monoclinic YInSeS₂ (#8)
functional: HSE06+D3
enthalpy of mixing ΔH_mix from the P3m1 end members YInSe₃ and YInS₃: 31.59 meV per atom